Calculated properties

formula  space group  method  calculated band gap with spin-orbit coupling [eV]
HfTiRh  I4mm  DFT (r2SCAN)  0.00